formula	symmetry	case	method	result
LaZr2Co2	I4/mmm, #139	-	r2SCAN with spin–orbit coupling	Co orbital magnetic moment (spin quantization axis along c) 0.037 μB; mL(Co) with spins along the a direction 0.029 μB
Mo2IrB2	Pnnm, #58	193Ir Mössbauer parameters	DFT-r2SCAN	quadrupolar splitting for Ir -0.64 mm/s; electric field gradient (EFG) Vzz at iridium nuclei -4.11 ×10²¹ V/m²; asymmetry parameter of the electric field gradient at Ir 0.07
Al11O15N	P1, #1	nitrogen on the oxygen site, at (0.78, 0.74, 0.99) on Wyckoff site 1a, growth optimized to form this defect	r2SCAN with HSE06 band edges	defect formation energy with EF halfway between the VBM and CBM 0.84 eV
MoNi2Pt	Pnma, #62	-	DFT-r2SCAN	electric field gradient (EFG) Vzz at platinum nuclei -1.19 ×10²¹ V/m²; asymmetry parameter of the electric field gradient at Pt 0.14
Mg2CoGa3	P63/mmc	-	r2SCAN with spin–orbit coupling	magnetocrystalline anisotropy energy per unit volume 0.65 MJ/m³; MCA energy 0.38 meV per magnetic atom
YCoIrSi2	I-4m2, #119	-	DFT-r2SCAN	electric field gradient (EFG) Vzz at iridium nuclei -3.36 ×10²¹ V/m²; asymmetry parameter of the electric field gradient at Ir 0.00; Ir quadrupolar coupling constant CQ (absolute value) 66.4 MHz; highest Ir NQR frequency 33.2 MHz; asymmetry parameter of the electric field gradient at Si 0.89
Cu2HgSnSeS3	Cm, #8	-	DFT-r2SCAN	square root of the per-axis mean-square displacement (MSD) of Cu at 298 K 0.137 Å; square root of the per-axis mean-square displacement (MSD) of Hg at 298 K 0.149 Å; square root of the per-axis mean-square displacement (MSD) of Sn at 298 K 0.099 Å; square root of the per-axis mean-square displacement (MSD) of Se at 298 K 0.107 Å; square root of the per-axis mean-square displacement (MSD) of S at 298 K 0.107 Å
MgPt2Cu	Cmmm	-	DFT-r2SCAN	electric field gradient (EFG) Vzz at platinum nuclei 19.0 ×10²¹ V/m²; asymmetry parameter of the electric field gradient at Pt 0.25